Calculations on TiRh2Pt5 in Pbam with r²SCAN yield an interband ε_2 at 3 eV of 17 and an interband ε_2 at 5 eV of 6.0.